{"formula": "MoP2 (molybdenum diphosphide)", "sg": "Cmc21, no. 36", "case": "tantalum substituting for molybdenum (Ta_Mo), 1 in 12", "xc": "r²SCAN", "substitutional energy [eV]": -0.18}